Computed values

Formula  System  Method  Remark  Overall activation energy (no ZPE) [eV]  Zero-point energy correction to the barrier [eV]  pre-exponential factor k_0 of the rate coefficient at 300 °C [s⁻¹]
penetration of atomic hydrogen into the silicon-terminated (011) surface of PtSi  lattice setting b < a < c, most weakly held atom of the H overlayer at 10.1 × 10¹⁴ atoms/cm² (8 per cell), the remaining atoms left on the surface, initial state the most stable surface site, final state the most stable site at depth ≤ 2.37 Å  rev-vdW-DF2  not checked against measurements; metastable, as a structure with two adatoms bonded lies lower  1.37  -0.02  6.6e+12